Computed values

According to r2SCAN+rVV10, a loss peak (mostly the Si-H stretch of SiH2 bonded to Cl and Si) in the infrared difference spectrum (after less before, reacting groups only, field normal to the surface, 20 cm-1 line width) of the step SiH2Cl* → SiH* + HCl(g) (at two bonded surface atoms (Si-SiH2Cl and Si-H)) on otherwise H-terminated Si(110) (slab model with a cell area of 1.3 nm²) (remark: the product may have lower forms) has an ω_harm of 2210 cm⁻¹.
At the LAK on r2SCAN geometries level, an O atom (bonded to 2 In, 1 Ga and 1 Zn; 3.74 Å from the defect) at interstitial H (charge -1; as a hydroxyl; nearest metals Zn at 2.3 Å, In at 2.5 Å, Ga at 2.6 Å, In at 2.8 Å and In at 3.4 Å) in amorphous 3:2:1 indium-gallium-zinc oxide (remark: such values missed their lab check; a learned potential made the glass; it may ionize in a larger cell; metals trap two of the electrons, and in HSE06 such forms are almost never as stable as charge +1) shows a ¹⁷O QCC (C_Q) of -3.40 MHz.
According to ωB97M-V/SMD//B3LYP-D4, the aqueous cleavage of the Ga-P bond of Ga(OH)2(H2O)-PH2 (a cluster model of GaP) by OH⁻ (1 further explicit water, etchant at 1 mol/L, hydrolysis) (remark: this method missed its lab check; in ωB97M-V/SMD it lies below a neighboring minimum, so is no barrier from that side; includes the metal's uptake of water; the metal may hold too few waters; with so few waters the separated reactants lie too high, so the etchant seems too reactive) has a Gibbs energy ΔG of transition state 2 (transfer of hydrogen) relative to the infinitely separated reactants at 25 °C of -1.5 kJ mol⁻¹.
At the transition-state theory on ωB97M-V//r2SCAN+rVV10 level, the reaction O-H* + HfCpCl3 → O-HfCl3* + CpH (HfCpCl3 = trichloro(cyclopentadienyl)hafnium) at a full inhibitor layer of (dimethylamino)trimethylsilane (bound by SiMe3(NMe2) + H* → SiC3H9* + C2H7N; 2.8 per nm²), less one molecule per cell, on a-SiO2 with an OH site density of 4.1 sites/nm² (1.45 nm² surface unit cell, gas-phase pressure of 10 Pa) (remark: not checked against measurements; one patch of a glass that a learned potential made; the slab has a lower form; with estimated vibrations) shows a base-10 logarithm of the unimolecular rate constant from the adsorbed state in s⁻¹ at 250 °C of -3.6.
According to CCSD(T)//ωB97X-D3(BJ), the gas-phase ion-pair formation e⁻ + BMeF2 → BMeF⁺ + F⁻ + e⁻ (remark: not checked against measurements) has a 0 K thermochemical limit for the reaction of 10.98 eV.
According to DFT (r2SCAN), the Sc adatom on Al/Sc-terminated L12 Al3Sc(100) (ideal cut, lowest-energy termination) (remark: not checked against measurements; uses lower magnetic states in which it wasn't relaxed) has a ν_HTST of 5.4 THz and a magnitude of the imaginary frequency at the saddle point of 1.2 THz.
According to LAK on r2SCAN geometries, an O atom (bonded to 2 In and 1 Zn; 2.97 Å from the defect) at an O vacancy holding one H (charge +1; as H on metal; the missing O was bonded to 2 In and 2 Zn; nearest metals Zn at 1.8 Å, Zn at 1.9 Å, In at 2.0 Å, In at 2.6 Å and In at 3.7 Å) in amorphous In-Ga-Zn oxide (In:Ga:Zn = 4:2:3) (remark: such values missed their lab check; a learned potential made the glass) has a ¹⁷O QCC (C_Q) of -4.76 MHz.
According to scalar-relativistic r2SCAN, an isolated pair of neutral Cs and Au atoms (lowest electronic state found) has an energy of the next electron configuration found above the lowest at 0.4 Å separation of 0.71 eV, an energy of the next electron configuration found above the lowest at 0.45 Å separation of 0.62 eV, an energy of the next electron configuration found above the lowest at 0.5 Å separation of 0.01 eV, an energy of the next electron configuration found above the lowest at 0.7 Å separation of 0.11 eV, an energy of the next electron configuration found above the lowest at 0.8 Å separation of 0.35 eV and an energy of the next electron configuration found above the lowest at 0.9 Å separation of 0.71 eV.
At the scalar-relativistic LDA level, an isolated pair of neutral Mo and Ir atoms (lowest electronic state found, head-on collision, by centre-of-mass energy) (remark: not checked against measurements) shows a r_min(E = 300 eV) of 0.949 Å, a r_min(E = 1000 eV) of 0.721 Å and a r_min(E = 3000 eV) of 0.529 Å.
According to optB88-vdW//rev-vdW-DF2, *AlH2(CH3) → *AlH(CH3) + *H on RuAl(100) (Al-terminated) (remark: this method puts whole depositions too far uphill) has a ΔE_rxn (species adsorbed separately) of 0.79 eV.
At the CCSD(T)//ωB97X-D3(BJ) level, the gas-phase dissociative ionization e⁻ + SiMe(OSiH3) → SiMe⁺ + SiH3O + 2 e⁻ (remark: not checked against measurements) shows a 0 K thermochemical limit for the reaction of 12.46 eV.
According to RPBE//rev-vdW-DF2, the reaction CH3NC(CH2)NCH3* → CH3NC(CH2)NCH2* + H* on Ru(10-11) has an activation energy from the adsorbed reactant of 0.73 eV.
At the r2SCAN+rVV10 level, polar orthorhombic (space group No. 29) ZrO2 co-substituted with Y (6.25% of cation sites) and Sc (6.25% of cation sites) plus compensating O-site vacancies (3.12% of O sites) (relaxed lattice parameters and positions (zero stress), one Zr28Y2Sc2O62 SQS, no configurational averaging) (remark: a more distorted form of the stress-free polar phase is lower) shows a volume per cation of 34.20 Å³ and an average polar distortion amplitude per anion, measured from the fluorite positions of 0.239 Å.
At the DFT (r2SCAN) level, hydrogen interstitial in low-density a-InGaZnO4 with a density of 5.24 g cm⁻³ (H in a hydroxyl, charge state q = +1, hydroxyl O attached to Ga at 1.88 Å and to In at 2.17 Å, next O 2.0 Å from this H) (remark: a learned potential made the glass; this method's wavenumbers just missed their lab check) shows a calculated harmonic O-H stretch frequency of 3516 cm⁻¹, an O–H distance of 0.977 Å and a Bader net charge on hydrogen of 0.60 e.
According to DFT (r2SCAN), a Zn atom (bonded to 4 O; to 5 O without the defect; 3.51 Å from the defect) at interstitial H (charge +1; as a hydroxyl; nearest metals Zn at 2.2 Å, Zn at 2.3 Å, In at 2.4 Å, Zn at 2.8 Å and In at 2.9 Å) in amorphous In-Zn mixed oxide with a molar In-to-Zn ratio of 1:1 (remark: such values missed their lab check; a learned potential made the glass) has a ⁶⁷Zn quadrupole coupling constant (C_Q) of 24.2 MHz and a quadrupolar asymmetry of 0.55.
According to r2SCAN+rVV10//rev-vdW-DF2, Mo(111) with adsorbed MoF2 (remark: the same calculation in rev-vdW-DF2 missed its lab check) has a formation energy relative to Mo(s), HF(g) and H2(g) of -3.53 eV.